Simulation summary

Compound  Symmetry  Case  Method  Remark  Result
AgCs₂GeBr₅Cl  I4mm  -  r²SCAN  -  computed band gap 0.0 eV
PtBaO₃  P6₃/mmc  -  vdW-DF3-opt2  -  computed band gap 1.7 eV
Ru₄Ir₂MoW  Amm2  constrained to the WMoIr₂Co₄ lattice  HSE  -  computed band gap 0.0 eV
AgMg₂F₅  Cmcm  biaxially strained by +2% in the (001) plane, cell otherwise fixed  r2SCAN+D4  -  energy relative to the unstrained cell 5.425 meV/atom; mean in-plane stress, positive in tension 3.399 GPa
La₄Te₃  R-3m  -  MACE-MPA-0 (machine-learned potential)  -  volume 36 Å³ per atom
PtCrRuV  Pmmm  -  r²SCAN  -  computed band gap 0.0 eV
C2H8ClN5O  P-1  -4.5% uniaxial strain along [001], other dimensions held  r2SCAN+D3(BJ)  -  computed smallest direct gap 4.770 eV
Bi₂RuKO₆  R3  -  r²SCAN  doubtful  reflectance at 589 nm 27.37 %; refractive index at 589 nm 2.429; extinction coefficient at 589 nm 1.273; refractive index at 193 nm 1.888; extinction coefficient at 193 nm 1.695
Cd₅S₄Se  R3m  +1% isotropic strain within the (0001) plane  LAK  -  hole mass (harmonic mean over directions) 0.461 m_e
C2H8ClNOGe  P-1  at 3 GPa  DD-RSH-CAM  -  computed smallest direct gap 7.727 eV
Zn₂AuCaGe  I4mm  -  vdW-DF-cx  -  density of states within about 0.2 eV of the Fermi level 0.352 states/eV per atom
PdCuBa₄Si₆  Fmm2  -  SevenNet-0 (machine-learned potential)  -  lowest optical phonon at the zone centre (negative if imaginary) 43.23 cm⁻¹
Pb₂SiGe₂  Cm  -  GGA-PBEsol  -  density of states within about 0.2 eV of the Fermi level 0.163 states/eV per atom
SnIn2Se2Te2  I-4m2  -  WC  -  computed band gap 0.0 eV
Ga₄CoIrSc₂  Amm2  biaxially strained by +2% in the (001) plane, cell otherwise fixed  GGA-PBEsol  -  density of states within about 0.2 eV of the Fermi level 0.678 states/eV per atom; energy relative to the unstrained cell 10.64 meV/atom; mean in-plane stress, positive in tension 5.480 GPa
C₁₀H₁₂Cl₂AgN₄O₂  P-1  -  HSE06+D3(BJ)  -  volume 11 Å³ per atom